First-principles data

compound & space group & method & remark & V/N [Å³ per atom] \\
\hline
Ir$_{4}$Rh$_{3}$ & I4/mmm, No. 139 & r²SCAN & - & 14.1 \\
ZrTe2 & C2/m & r²SCAN & - & 27.2 \\
Pd$_{6}$CuZn$_{2}$ & Fmmm, No. 69 & PET-OMAD-S (machine-learned potential) & - & 13.8 \\
V2In & I4/mmm & PBEsol & - & 15.5 \\
Ag3Au3Cu & Imm2 & r²SCAN & - & 16.6 \\
YIrGe & Pnma, No. 62 & r2SCAN+SOC & - & 18.7 \\
TaNb$_{3}$Cr$_{8}$ & P-4m2, No. 115 & PBEsol & - & 13.5 \\
NbSnS$_{2}$Se$_{2}$ & C2/m, No. 12 & LDA & - & 20.8 \\
Fe$_{3}$Pd$_{4}$Ni$_{2}$ & C2/m, No. 12 & r²SCAN & - & 13.2 \\
MgZrRh & P4/nmm, No. 129 & PBEsol & - & 17.9 \\
CdAc$_{2}$O$_{4}$ & Fmmm, No. 69 & PBEsol & doubtful: it relaxed to a cell whose proportions differ from the given one's by over 8% & 16.5 \\
BaPdAgZn & R3m, No. 160 & PET-OMat-S (machine-learned potential) & - & 25.6 \\